Formula; System; Functional; Hirshfeld charge on the Mo atom [e]; Least positive Hirshfeld charge on one O atom [e]; Most positive Hirshfeld charge on one O atom [e]; Hirshfeld spin population on the Mo atom; Lowest Hirshfeld spin population on one O atom; Highest Hirshfeld spin population on one O atom
gaseous MoO2H(iPr-amd)⁺; doublet, rearranged, cation of: (N,N'-diisopropylacetamidinato)hydridodioxomolybdenum; ωB97X-D3(BJ); 0.95; -0.32; -0.29; 0.87; 0.01; 0.03